First-principles data

Pivalic acid adsorbed on SiOCH, modeled as methylated amorphous SiO2 with 2.8 Si-CH3 and 1.4 OH per nm² (supercell area of 1.45 nm²) was studied in ωB97M-V//r2SCAN+rVV10 (remark: not checked against measurements; one patch of a glass that a learned potential made; the slab may have a lower form), where its adsorption energy for molecular (undissociated) adsorption, negative if favorable equals -0.92 eV.

Within HSE06-D3(BJ)//r2SCAN+rVV10, dimethylbis(methylcyclopentadienyl)hafnium adsorbed on a full inhibitor layer of acetylacetone (enol) (bound by Hacac + NH2* → C5H7O2* + NH3; 3.4 per nm²) on amorphous Si3N4 with 4.3 NH2 and 4.3 NH per nm² (1.16 nm² cell) (remark: not checked against measurements; one patch of a glass that a learned potential made; the slab has a lower form) is found to have an adsorption energy for molecular (undissociated) adsorption, negative if favorable of -0.79 eV.

Within r2SCAN+rVV10, tetrakis(dimethylamido)hafnium adsorbed on a full inhibitor layer of 2,2,6,6-tetramethyl-3,5-heptanedione (enol) (bound by Hthd → C11H19O2* + ½ H2; 1.3 per nm²), less one molecule per cell, on pristine W(110) (supercell area of 1.48 nm²) (remark: not checked against measurements) is found to have an adsorption energy for molecular (undissociated) adsorption, negative if favorable of -3.34 eV.

Within HSE06-D3(BJ)//r2SCAN+rVV10, tricarbonyl(trimethylenemethane)ruthenium adsorbed on a full inhibitor layer of bis(dimethylamino)dimethylsilane (bound by SiMe2(NMe2)2 + H* → SiC4H12N* + C2H7N; 1.8 per nm²), less one molecule per cell, on amorphous Al2O3 with 7.2 OH per nm² (1.11 nm² cell) (remark: not checked against measurements; one patch of a glass that a learned potential made; the slab has a lower form) is found to have an adsorption energy for molecular (undissociated) adsorption, negative if favorable of -0.84 eV.

Bis(ethylcyclopentadienyl)ruthenium adsorbed on a full inhibitor layer of N,N-dimethylaniline (bound by PhNMe2 → C8H10N* + ½ H2; 1.9 per nm²) on bare Ru(0001) (1.57 nm² cell) was studied in r2SCAN+rVV10 (remark: not checked against measurements), where its adsorption energy for molecular (undissociated) adsorption, negative if favorable equals -0.89 eV.